At the HISS level, Ca2RuNiGe2 (P-4m2) shows an average DOS within approximately ±0.4 eV of the Fermi level of 0.381 states/eV per atom. At the LAK level, TiPtIn (P-62m) shows an average DOS within approximately ±0.4 eV of the Fermi level of 0.448 states/eV per atom, a spin polarisation near the Fermi level of 25.91 % and a maximum site-projected spin moment of 0.392 μ_B.